{"formula": "trirutile Ta2VO6", "case": "selenium on the oxygen site (site 2 of 2), 1 in 24", "xc": "r2SCAN+rVV10", "remark": "not the ground state; doubtful: it includes the strain energy of another functional's geometry", "ΔE_sub [eV]": 6.3}
{"formula": "PTO", "sg": "No. 12", "case": "(0 1 0) slab, 7.6 Å film", "xc": "PBEsol", "electron affinity χ [eV]": 2.7}
{"formula": "LaIrCoP2", "sg": "I-4m2", "xc": "r2SCAN", "unit cell dimension a [Å]": 3.798, "unit-cell parameter c [Å]": 11.82}
{"formula": "Nb2CoAl3", "case": "slab model of the (10-10) surface, about 13 Å thick (on the ordered crystal's own axes), with Ti for the outermost Al", "xc": "HSE06", "theoretical band gap [eV]": 0.0}
{"formula": "Fe3CoNi4", "sg": "No. 160", "case": "gallium on the nickel site (site 4 of 4), 6.25% Ga", "xc": "PBEsol", "unit cell dimension a [Å]": 2.470, "unit-cell parameter c [Å]": 48.89, "⟨dNN⟩ (dopant site, 12-fold coordination) [Å]": 2.493, "volumetric strain based on volume per atom [%]": 2.153}
{"formula": "LiCrBr4", "sg": "No. 10", "case": "isolated sheet, 1 layer", "xc": "TASK", "electron affinity χ [eV]": 5.9}
{"formula": "Co3Pd3HfGe4", "sg": "No. 6", "xc": "r2SCAN", "mean nearest-neighbour (NN) distance of cobalt for a coordination number of 11 [Å]": 2.671, "mean nearest-neighbour (NN) distance of palladium for a coordination number of 11 [Å]": 2.718}
{"formula": "Ti2MnRh2CuGa2", "sg": "No. 115", "xc": "BEEF-vdW", "DOS within ~0.4 eV of EF [states/eV per atom]": 0.430}